{"formula": "ZrPdGa", "sg": "P-6m2", "xc": "DFT-r2SCAN", "CIELAB lightness": 76, "a*": 0.00, "colour coordinate b*": 1, "chroma C*": 1}
{"formula": "HfTi3Zn2", "sg": "P4/mmm", "xc": "DFT-r2SCAN", "unscreened Drude ħω_p [eV]": 3.18, "lowest bare plasma energy over all polarisations [eV]": 1.76, "lowest plasmon energy [eV]": 15.90, "−ε1/ε2 at 633 nm": 0.09, "opaque-surface solar absorptance α_sol [%]": 42, "light transmittance τv of a 10 nm layer [%]": 25}
{"formula": "C22H28Cd3N2O14P2", "sg": "P-1", "xc": "r2SCAN+rVV10", "shear modulus [GPa]": 13.8, "elastic modulus [GPa]": 36.1, "Poisson ratio (ν)": 0.31, "density [g/cm^3]": 2.48, "bulk modulus B [GPa]": 25.9, "Ranganathan–Ostoja-Starzewski anisotropy index": 2.4}
{"formula": "BaSrCa2Au", "sg": "P4/mmm", "xc": "DFT-r2SCAN", "Re(ε) at 633 nm": -7.6, "ε2 at 633 nm": 6.3}
{"formula": "Cu2MnGeSe4", "sg": "I-42m", "xc": "DFT-r2SCAN", "me* (DOS) [mₑ]": 0.15, "conduction-band effective DOS at 300 K [cm^-3]": 1.4e+18, "energy difference from the first conduction band to the next with the same spin [eV]": 1.04, "valence-band hole effective mass [mₑ]": 1.1, "mdh* [mₑ]": 2.3, "effective density of states at the valence band edge at 300 K [cm^-3]": 8.5e+19}
{"formula": "Tl2TcOF5", "sg": "Fmm2", "xc": "r2SCAN+rVV10", "net magnetic moment μ [Bohr magnetons per atom]": 0.2}
{"formula": "RbAgPbCl6", "sg": "P312", "xc": "r2SCAN+rVV10", "cell volume per atom [Å³/atom]": 32}
{"formula": "Hf2Mn3Si", "sg": "C2/m", "xc": "DFT-r2SCAN", "NN Mn–Mn separation [angstrom]": 2.49, "shortest Mn–Si bond length [angstrom]": 2.51, "shortest Hf–Si bond length [angstrom]": 2.91}
{"formula": "Sr3Cu4Ga2", "sg": "C2/m", "xc": "DFT-r2SCAN", "remark": "metallic, and in good metals electrons carry most of the heat", "bulk/shear modulus ratio": 2.10, "longitudinal acoustic velocity [km s⁻¹]": 3.85, "transverse sound velocity [km s⁻¹]": 2.08, "average sound velocity [km s⁻¹]": 2.32, "TD [K]": 246, "theoretical minimum κL [W/(m K)]": 0.57}
{"formula": "Au4In2SnSb", "sg": "Fmmm", "xc": "DFT-r2SCAN", "5d orbital population per Au atom (occupied states)": 9.6, "occupied Au 5d band center relative to the Fermi level [eV]": -4.78, "5s orbital population per In atom (occupied states)": 1.5, "occupied In 5s band center relative to the Fermi level [eV]": -5.05, "5p orbital population per In atom (occupied states)": 1.8, "occupied In 5p band center relative to the Fermi level [eV]": -3.75}
{"formula": "Zn2Ga5Al", "sg": "Immm", "xc": "DFT-r2SCAN", "ΔHf [eV/atom]": 0.1}
{"formula": "Ti8Ge2Sb", "sg": "C2/m", "xc": "DFT-r2SCAN", "bulk modulus [GPa]": 121}